First-principles data

formula & space group & case & functional & remark & result \\
\hline
cubic yttrium oxide & - & Mn substitutional on Y, 6-fold O-coordinated Y site, mean distance 2.28 Å, total magnetic moment 4 μB for q = +2 and 3 μB for q = +1 & DD-r2SCAN + one-dimensional multiphonon theory with HSE06 coupling & the same atoms are lower as another defect; the host also self-traps holes; from an extrapolated curve; such values missed their lab check badly, and real capture can be far faster & hole capture cross section by direct multiphonon emission at 300 K for the defect in charge state +1 5.5e-19 cm² \\
a-InGaZnO4 (6.9 OH/nm²) & - & Al atom (in C2H5Al; bonded to C, and to 3 O of the surface) of the adsorbed product of the step O-H* + O-AlEt2* → (O)2AlEt* + C2H6 (earlier: AlEt3 monomer binds at O-H and loses Et as C2H6), coverage 0.86 per nm² & HSE06 ΔSCF on r2SCAN+rVV10 geometries & its lab check passed, but had no case like this; one small patch, and a learned potential made the glass; the surface is metastable, as it has a lower form; its calibration, in a metal, may not carry over; the product may have lower forms & Al 2p3/2 BE (vs. E_vac of the adsorbate-free surface, one-point calibration to experiment) 77.97 eV \\
P substituting for In near the interface of Al2O3 with In-terminated InP(001) & - & 8.6 Å into the InP from interface 2, the lower cation-terminated (001) face of InP against Al2O3, at a site bonded to 4 P & r²SCAN & one site in one model; the same calculation in HSE06 missed its lab check & thermodynamic charge transition level ε(+2/+1) referenced to the InP valence band maximum 0.62 eV; thermodynamic charge transition level ε(+1/0) referenced to the InP valence band maximum 0.81 eV \\
an extra B atom in amorphous Ni55W45 & - & relaxed from the largest voids, mean over sites & RPBE on r2SCAN geometries & not checked against measurements; a learned potential made the glass & E_sol vs. bulk B -1.11 eV; solution energy at the easiest hop's saddle against bulk B 0.12 eV \\
amorphous Si2N2O with surface densities of 1.7 NH2, 3.4 OH and 3.4 NH per nm² & - & surface N atom (bonded to 2 H, and to O of the adsorbate; donating an H bond to O; 0.7 Å above the adsorbate-free surface's top heavy atom) beside reacted O3 (split into O2 (on Si) and H2NO (with NH2 from the slab, with no bond to the surface)), coverage 0.85 per nm² & HSE06 ΔSCF on r2SCAN+rVV10 geometries & its lab check passed, but had no case like this; one small patch, and a learned potential made the glass; the surface is metastable, as it has a lower form; other products may be lower; less sure, as electrons probably drifted into a level that the hole pulls down & N 1s BE (vs. E_vac of the adsorbate-free surface, one-point calibration to experiment) 406.60 eV; N 1s chemical shift referenced to the substrate's own N 1s line 4.33 eV \\
non-crystalline Ga-Zn oxide of metal composition Ga:Zn = 2:1 & - & O atom (bonded to 2 Ga and 1 Zn at 1.83 to 1.91 Å), defect-free, quenched sample 8 & r²SCAN & such values missed their lab check; a learned potential made the glass & ¹⁷O quadrupolar coupling constant C_Q 5.41 MHz; quadrupole asymmetry parameter η 0.52 \\
the aqueous equilibrium [CeCl2(H2O)6]²⁺ ⇌ [CeCl2(OH)(H2O)4]⁺ + H2O + H⁺ & - & - & ωB97M-V/C-PCM//B3LYP-D4 with no outer waters and a literature proton hydration energy & the same calculation in ωB97M-V/SMD missed its lab check & −log₁₀ K_a (T = 25 °C) -12.9 \\
Ta & Im-3m, #229 & iodine atoms randomly occupying tantalum lattice sites, 6.0 per 100 lattice sites & r2SCAN on PBEsol geometries & - & approx. Ta share of PDOS(E_F) 99 %; approx. I share of PDOS(E_F) 1 % \\
Si–C bond-breaking reaction between H2O and the organosilicate low-k model compound Si(OH)3-CH3 in the aqueous phase & - & 6 further explicit waters, in pure water, dissociative path & ωB97M-V/SMD//B3LYP-D4 & this method missed its lab check & electronic energy change on forming the reactant complex from the isolated reactants -50.4 kJ mol⁻¹; electronic energy of the first transition state relative to the separated reactants (Si-C breaks and 3 H transfers) 146.6 kJ/mol; electronic energy of the intermediate relative to the separated reactants (with the bond broken and nothing in its place) 83.8 kJ/mol; electronic energy of the product complex relative to the isolated reactants -128.6 kJ mol⁻¹ \\
amorphous Hf2Si2O5N2 network & - & one Ar atom, at one cell's lowest site, centred 2.55 Å from the nearest atom of the undisturbed glass, closest contact Ar to O 2.77 Å, at rest & r2SCAN+rVV10 & a learned potential made the glass & Bader charge on Ar -0.02 e; maximum atomic displacement of the glass 0.26 angstrom; ΔE_strain of the amorphous host 0.23 eV \\
amorphous Ga-Zn oxide (Ga:Zn = 1:2) & - & Zn atom (neighbours O at 2.00, 2.13 and 2.14 Å; H at 1.65 Å; nearest metal Zn at 2.81 Å; 1.65 Å from the defect) at an O vacancy holding one H (charge 0; as H on metal; the missing O was bonded to 1 Ga and 2 Zn; nearest metals Zn at 1.7 Å, Ga at 1.9 Å, Zn at 2.3 Å, Zn at 3.2 Å and Zn at 3.4 Å) & r²SCAN & not checked against measurements; a learned potential made the glass; it may ionize in a larger cell; the isotropic part lacks core polarization; this form is never the stable one in HSE06 & zinc-67 isotropic hyperfine constant -0.5 MHz; zinc-67 principal hyperfine parameter A of smallest magnitude -1.7 MHz; intermediate-magnitude principal value of the ⁶⁷Zn hyperfine tensor -7.7 MHz; principal ⁶⁷Zn HFCC (largest in magnitude) 7.8 MHz \\
non-crystalline Ga-Zn oxide of metal composition Ga:Zn = 5:1 & - & O atom (bonded to 2 Ga and 1 Zn; 2.76 Å from the defect) at an O vacancy with one H 2.8 Å away (charge -1; as H on metal; the missing O was bonded to 3 Ga; the metals nearest to the vacant site are Ga at 1.5 Å, Ga at 1.6 Å, Ga at 2.3 Å, Ga at 2.9 Å and Ga at 3.1 Å) & r²SCAN & not checked against measurements; a learned potential made the glass; metals trap two of the electrons; without the cell's charged background, about 0.2 eV higher per unit of positive charge; with the core hole its sign may differ & O 1s BE shift (initial state only) vs. mean O BE of the defect-free film 0.00 eV; ΔE_B(O 1s, initial state) with respect to the same site in the defect-free cell -0.15 eV \\
bare Ni(111) & - & ordered monolayer of the sulfonic acid C4H10O3S (R-SO3H → RSO3* + ½ H2, R = butyl), 3.85 molecules per nm², 1 per cell & rev-vdW-DF2 & - & total number of gauche linkages in the tails 0 per cell; mean number of surface anchoring bonds 2 per molecule; mean bonding distance between oxygen in the molecule and nickel in the surface 1.96 angstrom \\
reaction Si3H8* + F* → SiH3SiH2SiH2* + HF* on Ru/Si-terminated CsCl-type RuSi(110) precovered with 12.3 F per nm² & - & 0.97 nm² cell & RPBE//rev-vdW-DF2 & the layer has a lower arrangement that the search missed; the barrier may be too high, as the path starts above the reactants' lowest state; the surface itself rearranges; the layer rearranges into a lower form than its reference; may include a further rebuilding of the surface; the clean surface was searched harder than the layer & transition-state energy relative to that on the clean surface, both referenced to the gas phase 4.57 eV \\
SiMe3(NMe2) adsorbed on Ge(110), with one H on each top Ge atom & - & coverage 0.74 per nm², intact & RPBE-D3//r2SCAN+rVV10 & not checked against measurements & adsorption energy (negative if bound) -0.43 eV \\
AlN(10-10) with every surface Al capped by one NH2 and every surface N by one H & - & reaction N-H* + ZrCl4 → N-ZrCl3* + HCl (first ligand exchange), 0.93 nm² cell & r2SCAN+rVV10 & other bonds change too & zero-point correction to the activation barrier (from an intermediate) 0.00 eV; zero-point energy correction to the transition-state energy relative to the separated reactants -0.05 eV; ZPE contribution to ΔE_rxn (separated products relative to separated reactants) -0.09 eV \\
bare Au(111) surface & - & ordered monolayer of the carboxylic acid C13H23F3O2 (R-COOH → RCOO* + ½ H2, R = 12,12,12-trifluorododecyl), 4.58 molecules per nm², 1 per cell & rev-vdW-DF2 & this kind of calculation missed its lab check; without the herringbone reconstruction & molecular layer thickness, taken as the vertical distance from the uncoated surface's top atom to the layer's top atom, H not counted 16.5 angstrom \\
m-HfO2 & - & Re_Hf, charge +3 & r²SCAN & such values missed their lab check, which had only other elements; the frozen core may make Hf's shifts 10 to 20% too large & Hf 4f initial-state CLS (binding-energy scale, perfect-crystal reference) of one atom at a distance of 3.4 Å from the defect centre 0.75 eV; initial-state Hf 4f BE shift vs. pristine bulk (2-atom average, 3.5 Å from defect center, 3rd highest value of 3 site types there) 0.52 eV; Hf 4f BE(defective) − BE(pristine), initial state only, single atom, 2nd highest value of 3 kinds of site at 3.5 Å from the defect centre 0.58 eV; Hf 4f E_B(defective) − E_B(pristine), initial state only, 2-atom average for the highest-valued of 3 kinds of site at 3.5 Å from the defect centre 0.68 eV; Hf 4f initial-state CLS (binding-energy scale, perfect-crystal reference) of one atom at a distance of 3.6 Å from the defect centre 0.58 eV; Hf 4f initial-state CLS (binding-energy scale, perfect-crystal reference) of one atom at a distance of 4.0 Å from the defect centre 0.77 eV \\
bare C54-TiSi2(001) & - & S atom (bonded to C, and to Si and Ti of the surface) of intact adsorbed COS, coverage 0.64 per nm² & r2SCAN ΔSCF on r2SCAN+rVV10 geometries & its lab check passed, but had no case like this; the thin slab distorts; the surface is metastable, as it has a lower form; partly dissociated, with a bond stretched by over 18% & S 2p3/2 binding energy (referenced to the Fermi level, calibrated to one measured line) 162.22 eV \\
clean Al(111) surface & - & band of the C-O stretch of CO bonded to Al (mixed with the C-O stretch of CO bonded to Mo; one mode per cell) at the reacting site after the step Mo(CO)6 → Mo(CO)5* + CO*, 1.1 nm² cell & rev-vdW-DF2 & the product may have lower forms & average length of the bonds undergoing the stretching vibration 1.153 angstrom \\
V adatom on free-standing 1T-phase PtSe2 monolayer with a single Pt monovacancy & - & - & RPBE on r2SCAN+rVV10 geometries & the same calculation in r2SCAN+rVV10 missed its lab check; the top is a crossing of two electronic states & transition-state energy relative to the isolated atom, for passage through the sheet -2.48 eV; transition-state energy for passing through the sheet, relative to an adatom on the pristine sheet 0.00 eV \\
gaseous CdMe & - & name: methylcadmium & G0W0@ωB97X-D3(BJ)//ωB97X-D3(BJ) & not checked against measurements & ionisation energy of occupied level 7, counted from the highest, degenerate levels grouped 21.6 eV \\
NbAl3 intermetallic & I4/mmm, #139 & one P atom captured by the Nb monovacancy, P next to 8 Al, including the vacancy's formation, P taken from P2 gas, removed Nb referred to the pure element & PBEsol on rescaled r2SCAN geometries & not checked against measurements & E_sol (no ZPE) 1.49 eV; E_sol incl. r2SCAN ZPE 1.52 eV \\
reaction 1/2 [RhCl(CO)2]2(g) + 1/2 H2O(g) → Rh(s) + 1/2 CO2(g) + 3/2 CO(g) + HCl(g) & - & - & rev-vdW-DF2 & this method missed its lab check, putting depositions too far uphill & ΔE_rxn (electronic) 1.28 eV; Gibbs free energy change at 200 °C for gaseous reactants and products each at 1 bar -0.15 eV; Gibbs free energy change at 300 °C for gaseous reactants and products each at 1 bar -0.41 eV; Gibbs free energy change at 400 °C for gaseous reactants and products each at 1 bar -0.67 eV \\
CH3N(CH3)CH2C(CH3)O adsorbed on Al/Ni-terminated NiAl(110) precovered with 6.4 O per nm² & - & 0.94 nm² cell & r2SCAN+rVV10//rev-vdW-DF2 & the same calculation in rev-vdW-DF2 missed its lab check on clean surfaces; the surface itself rearranges; the layer rearranges into a higher form than its reference, and a lower one may exist; the search may have missed a lower arrangement of the layer & adsorption energy E_ads (negative = bound) -2.19 eV; ΔΔE_ads vs. clean surface (positive = weaker binding) -0.42 eV \\
gaseous Mo(acac)3⁺ & - & triplet, cation of: tris(acetylacetonato)molybdenum & B2GP-PLYP-D3(BJ)//ωB97X-D3(BJ) & the singlet is spin-contaminated, so the true gap is probably about twice this & electronic energy of the singlet state with respect to the triplet state 0.36 eV \\
α-cristobalite SiO2(101) with 4.9 single silanols per nm² & - & O atom (in a molecule with no bond to the surface; bonded to H and C; accepting an H bond from O, donating an H bond to O; one of 2 alike) of intact adsorbed ethylene glycol, coverage 0.61 per nm² & PBEsol ΔSCF on r2SCAN+rVV10 geometries & its lab check passed, but had no case like this & O 1s BE (vs. E_vac of the adsorbate-free surface, one-point calibration to experiment) 539.07 eV; O 1s chemical shift referenced to the substrate's own O 1s line 1.12 eV \\
heavily doped ZnTe (F-43m) with 3.12% substitution of Te by Sb ([Sb] = 5.6×10²⁰ cm⁻³) & - & periodic array of neutral dopants, at the undoped r2SCAN+rVV10 lattice, no spin-orbit coupling & LAK on r2SCAN geometries & not checked against measurements & rigid-band Fermi energy measured downward from the valence band edge of the dopant-free host at matched hole density 0.161 eV; rigid-band density of states at the Fermi level of the undoped host at the same hole concentration 5.2e+21 per eV per cm³ \\
aqueous conversion of [Mo(C6H4O2)(OH)2(H2O)2] (distorted octahedral, triplet, ligand bound by 2 phenolic O) to [MoO(C6H4O2)(H2O)3] (octahedral, singlet, ligand bound by 2 phenolic O) & - & balanced by liquid water; ligand, in any protonation state: catecholate & LC-ωPBE-D3(BJ)/SMD//B3LYP-D4 with no outer waters & not checked against measurements & ΔG°(25 °C) 30.8 kJ mol⁻¹ \\
tetragonal GeO2 & - & Au_Ge, charge -1, spin 1, about D2h symmetry, nucleus: O with 3 Ge at 1.85 to 1.90 Å, 4.39 Å from the atom with the most spin, mean of 2 alike & r2SCAN on HSE06 geometries & - & ¹⁷O quadrupolar coupling constant C_Q 7.53 MHz; spin density integrated over the atom's Voronoi cell 0.014 electrons \\
reaction cyclo[CH(SiCl)CHCHCHCH]* → (Cp)* + SiCl* on Si-terminated Mo5Si3(110) & - & - & RPBE//rev-vdW-DF2 & not checked against measurements & reaction energy for separately adsorbed reactants and products 0.43 eV \\
ZrB2 (zirconium boride) & P6/mmm, #191 & F interstitial migration, in the fastest direction, within the (001) plane & RPBE + harmonic transition-state theory on rescaled r2SCAN geometries and vibrations & not checked against measurements; most of the impurity would be trapped at vacancies, so a measured diffusivity would be lower & common logarithm of the diffusion constant in m² s⁻¹ at 100 °C -22.0; common logarithm of the diffusion constant in m² s⁻¹ at 400 °C -15.1; common logarithm of the diffusion constant in m² s⁻¹ at 800 °C -11.8; diffusion activation energy Q (from the slope of the Arrhenius plot at 400 °C) 1.16 eV; log10 of the diffusion pre-exponential factor D_0 (m²/s) at 400 °C -6.4 \\